Calculated properties

At the DFT-HSE06 level, CaLaPd₅As₂ in P4/mmm shows a density of states within about 0.4 eV of the Fermi level of 0.214 states/eV per atom.

At the DFT-r2SCAN level, a Vac_I⁰ center (site 2 of 2) in Na₂LaTlI₆ in R3 (30-atom cell) shows a net spin moment of the cell of 1 μB and a largest spin moment on one atom of 0.252 μB.